1. Cr3Na3SiSe8 (space group R-3m): r2SCAN meta-GGA cell volume per atom 21.7 Å3/atom
2. LiMgPb2 (space group P4/mmm): r2SCAN meta-GGA absorption cross section per unit volume of a small sphere in water from 400 to 700 nm 32 μm²/μm³, absorption cross section per unit volume of a small sphere in water from 700 to 1350 nm 0.65 μm²/μm³
3. AuCo2V2 (space group P4/mbm): r2SCAN meta-GGA colour parameter L* 81, CIELAB a* -1, b* -2, CIE 1976 a,b chroma 2
4. AgPt4Pd (space group P4/mmm): r2SCAN meta-GGA B_0 215 GPa